DFT results

Within DFT-PBEsol, beryllium oxide (BeO) (No. 223) (at p = 10 GPa) is found to have a lowest optical phonon at the zone centre (negative if imaginary) of 308.9 cm⁻¹, a mean lattice thermal conductivity at 300 K of 72.06 W/(m K) and a mean lattice thermal conductivity at 300 K with a single isotope of each element of 72.25 W/(m K). In experiments on BeO (P63mc) at ambient pressure, the thermal conductivity is 272 W/(m K) (300 K, 99.5% BeO).
Within DFT-HSE06, hexagonal niobium disilicide is found to have a density of states within about 0.2 eV of the Fermi level of 0.289 states/eV per atom.
Within PBEsol0, HfTi2Fe3Al6 (No. 44) (with the lattice vectors of HfTi2Ru3Al6) is found to have a computed smallest direct gap of 1.478 eV.
FeCoNi2 (P4/mmm) (+2% biaxial strain in the (001) plane) was studied in DFT-r2SCAN, where its net magnetic moment equals 1.5 μB per atom.
Within PET-OMAD-S (machine-learned potential), Zr2As (No. 139) (-1% axial strain in the [001] direction) is found to have a lowest optical phonon at the zone centre (negative if imaginary) of 95.03 cm⁻¹.
Within MACE-MPA-0 (machine-learned potential), LuScSi2O7 (No. 5) is found to have a bulk modulus of 153 GPa.
Al2BAs3 (I-4m2) (+0.75% biaxial strain in the (001) plane) was studied in SCAN+rVV10, where its computed smallest direct gap equals 1.115 eV.
Within BEEF-vdW, Cs3KLi2P2 (No. 6) is found to have a volume of 35 Å³ per atom.